Simulation summary

Calculations on the tetragonal CoCeSb2 (100) surface (space group P4/nmm) (4.3 Å thick) with DFT (r2SCAN) yield a magnetic moment per atom of 0.01 μB/atom.
Calculations on Zn replacing Al (site 2 of 2) in monoclinic Al3Ru8Ti5 (space group P2/m) (sublattice concentration 1/6) with hybrid DFT (HSE06) yield an electronic density of states near the Fermi level (within about 0.4 eV) of 0.288 states/eV per atom.
With DFT (LDA), we obtain for Sb replacing Ge (site 3 of 3) in orthorhombic AgPt3La2Ge4 (space group C222) (sublattice concentration 1/12) (remark: doubtful: it includes the strain energy of another functional's geometry) a substitution energy E_sub of -0.12 eV.
Calculations on tetragonal Li4OCl2 (space group I4/mmm) with CAM-B3LYP yield a theoretical E_gap of 9.98 eV.
With r²SCAN+D3(BJ)-ATM, we obtain for Cu replacing Mg in tetragonal AlAgMg2S4 (space group I-42m) (sublattice concentration 1/10) a total magnetic moment per cell of 1 μ_B and a maximum site-projected spin moment of 0.385 μ_B.
With DFT (r2SCAN), we obtain for a neutral Sn-on-S antisite (next to 3 Sn) in a sheet of Sn2HfS3Se3 (27 atoms per supercell, pure elements as reference) a formation enthalpy of 1.60 eV.
With SOGGA, we obtain for the tetragonal Ni4Ta3 (100) surface (space group I4/mmm) (7.8 Å thick) an electronic density of states near the Fermi level (within about 0.2 eV) of 0.939 states/eV per atom.
Calculations on an isolated sheet of GdSI with DFT (r2SCAN) yield an EA of 4.16 eV.
Calculations on the monoclinic BiCaO2Cl (001) surface (space group P2_1/m) (14.9 Å thick) with DFT (LDA) yield a valence band maximum below the vacuum level of 5.24 eV.
Measurements on GaMnGe (P4/nmm) find an ordered moment of 1.66 μB (Cu2Sb type, for Mn, M(I) site). Calculations on tetragonal GaMnGe (space group P4/nmm) with WC yield an electronic density of states near the Fermi level (within about 0.4 eV) of 0.610 states/eV per atom, a spin polarization near EF of -33.15 % and a maximum site-projected spin moment of 1.900 μ_B.
With DFT-PBEsol, we obtain for the rhombohedral Zn3Rh4Mg (11-20) surface (space group R-3m) (4.2 Å thick) a work function φ of 4.50 eV.
With DFT-PBEsol, we obtain for the trigonal AgCoRu2 (11-20) surface (space group P3m1) (5.4 Å thick) (remark: doubtful) an E_surf of 2.62 J m⁻².
Calculations on the (100) surface of TiPd7 (space group I4/mmm) (9.7 Å film) with vdW-DF3-opt2 yield an electronic density of states near the Fermi level (within about 0.2 eV) of 0.800 states/eV per atom.
With DFT (r2SCAN), we obtain for the monoclinic SnGe4C (010) surface (space group Cm) (5.7 Å thick) a work function φ of 4.88 eV.
Calculations on a (10-10) thin film of Al3RuNb2 (thickness ≈ 13 Å, indices referred to the ordered cell) with hybrid DFT (HSE06) yield an electronic density of states near the Fermi level (within about 0.2 eV) of 0.495 states/eV per atom.
With DFT (r2SCAN), we obtain for the cubic Sc6Si2C (111) surface (space group Fm-3m) (20.0 Å thick) an electronic density of states near the Fermi level (within about 0.2 eV) of 1.002 states/eV per atom.
Calculations on the (0001) surface of Ni3In (space group P63/mmc) (10.4 Å film) with DFT (LDA) yield a magnetic moment per atom of 0.16 μB/atom.
With DFT (r2SCAN), we obtain for a neutral Tl-site vacancy in orthorhombic Tl2FrF7 (space group Cmmm) (supercell of 30 atoms) a mean radial shift ⟨Δr⟩ of the defect's first neighbours (negative if inward) of 0.021 Å and a largest host-atom relaxation distance of 0.659 Å.
With DFT (r2SCAN), we obtain for Nb replacing W in monoclinic WP2 (space group C2/m) (sublattice concentration 1/12) a lattice parameter a of 8.514 Å, a lattice constant b of 3.202 Å, a unit-cell parameter c of 7.469 Å, an average distance from the impurity site to the 11 nearest atoms of 2.714 Å and a ΔV/V (per-atom volumes) of 0.783 %.
Calculations on the (110) surface of MgZrN2 (space group I41/amd) (14.1 Å film) with DFT (LDA) yield a valence band maximum below the vacuum level of 4.25 eV.
Calculations on rhombohedral VCu3Se3S (space group R3m) with MACE-MPA-0+D3(BJ) (machine-learned potential) yield a Hill shear modulus of 26.70 GPa, a polycrystalline Young's modulus (Hill) of 66.40 GPa, a highest zone-center phonon frequency of the computed cell of 392.2 1/cm, an enthalpy of mixing ΔH_mix from the P-43m end members Cu3VSe4 and Cu3VS4 of -3.66 meV atom⁻¹, a polycrystalline Poisson's ratio ν (Hill average) of 0.243 and a longitudinal sound speed in the polycrystalline material of 3.870 km/s.
Calculations on a neutral Y-on-Ba antisite (site 1 of 2) in trigonal MoY2Ba3O9 (space group P-3m1) (supercell of 30 atoms) with DFT-PBEsol yield a total magnetic moment per cell of 1 μ_B and a maximum site-projected spin moment of 0.265 μ_B.
With DFT (r2SCAN), we obtain for the (010) surface of NaO2Br (space group P21/c) (5.7 Å film) a theoretical min. direct gap of 2.358 eV.
With r²SCAN+SOC, we obtain for the orthorhombic HgCs2Br (001) surface (space group Cmcm) (10.3 Å thick) a work function φ of 1.75 eV.
With DD-RSH-CAM, we obtain for S replacing O (site 4 of 5) in orthorhombic TiAlScO5 (space group Cmc2_1) (sublattice concentration 1/30) a theoretical largest energy gap near the Fermi level of 5.359 eV and a theoretical electronic gap between occupied and empty levels of 5.359 eV.
With DFT (LDA), we obtain for the (100) surface of Cs2PbF2Cl2 (space group I4/mmm) (4.9 Å film) (remark: doubtful: it includes the strain energy of another functional's geometry) an E_surf of 0.24 J m⁻².
With AM05, we obtain for B2 InPd an electronic density of states near the Fermi level (within about 0.4 eV) of 0.341 states/eV per atom.
Calculations on P replacing O in monoclinic HfGeO4 (space group C2/c) (sublattice concentration 1/16) with mBJ yield a total magnetic moment per cell of 1 μ_B and a maximum site-projected spin moment of 0.363 μ_B.
With DFT-PBEsol, we obtain for a neutral C interstitial in cubic Al3Co2Si (space group Fd-3m) (supercell of 24 atoms) an electronic density of states near the Fermi level (within about 0.4 eV) of 0.460 states/eV per atom.
With DFT (LDA), we obtain for the rhombohedral NbZrHf2N4 (11-20) surface (space group R-3m) (7.9 Å thick) a work function φ of 3.28 eV.
Calculations on a neutral O interstitial in orthorhombic Au3Pd (space group Pmm2) (supercell of 32 atoms) with DFT (r2SCAN) yield a largest host-atom relaxation distance of 0.280 Å.
With DFT (r2SCAN), we obtain for a neutral Sc-site vacancy (next to 4 Pt and 4 Ru) in trigonal PtRu2Sc3 (space group P-3m1) (supercell of 36 atoms) a mean radial shift ⟨Δr⟩ of the defect's first neighbours (negative if inward) of 0.003 Å and a largest host-atom relaxation distance of 0.093 Å.